With r2SCAN, we obtain for Y₂Al (space group Cmcm, orthorhombic) an EFG V_zz (Al) of -0.18 ×10²¹ V/m², an aluminum electric field gradient (EFG) asymmetry parameter of 0.35, a magnitude of C_Q(Al) of 0.624 MHz and a highest nuclear quadrupole resonance frequency of aluminum of 0.183 MHz. Calculations on La3YSb3 (space group C2) with r2SCAN+rVV10 yield an E_form of -1.3 eV/atom. With r2SCAN+rVV10, we obtain for KAgAuBr6 (space group P1) a magnetic moment of 0.1 μB per atom. With r2SCAN, we obtain for Cu₂ZrTeS₂ (space group C2/m, monoclinic) an energy above the convex hull of 79 meV/atom, a cohesive energy E_c of 4.47 eV/atom, a mass density of 5.36 g/cm^3 and a ΔH_f (incl. SOC) of -0.856 eV/atom. With r2SCAN, we obtain for CaNi₅Si₂ (space group Immm, orthorhombic) a Re(ε) at 633 nm of -8.3 and an optical dielectric constant (imaginary part, 633 nm) of 18. Calculations on CaCoN₃ (space group C2/m, monoclinic) with HSE06 yield a computed smallest valence-to-conduction band separation at the same k-point of 1.89 eV. With r2SCAN+U, we obtain for KIn₂CrF₆ (space group Pnnm, orthorhombic) an energy above the convex hull of 36 meV/atom and a mass density of 4.07 g/cm^3. With r2SCAN, we obtain for Pt₂RhGa (space group Fmmm, orthorhombic) a N_5d(E_F) of Pt in states/(eV·Pt atom) of 0.55, a N_4d(E_F) of Rh in states/(eV·Rh atom) of 1.08, a N_4s(E_F) of Ga in states/(eV·Ga atom) of 0.057 and a N_4p(E_F) of Ga in states/(eV·Ga atom) of 0.13.